First-principles data

1. wurtzite aluminium nitride (space group P6<sub>3</sub>mc, No. 186), B–Y complex (B<sub>Al</sub>–Y<sub>Al</sub>), charge -1, spin 1/2, about Cs symmetry, nucleus: N with 1 B at 1.59 Å and 3 Al at 1.91 to 1.92 Å, 1.59 Å from the atom with the most spin, mean of 2 alike: PBEsol on HSE06 geometries isotropic ¹⁴N hyperfine coupling a 14.0 MHz, axial ¹⁴N hyperfine coupling b (A∥ = a + 2b) 1.70 MHz, quadrupole coupling eQVzz/h of ¹⁴N 1.40 MHz, net spin on the atom (in its Voronoi cell) 0.044 electrons